First-principles data

PBEsol run on CrPtF6 (space group P-31c, no. 163) finished: cell volume per atom = 12.1 Å^3/atom
PET-OMat-S (machine-learned potential) run on Ti2TaMn (space group I4/mmm, no. 139) finished: cell volume per atom = 15.6 Å^3/atom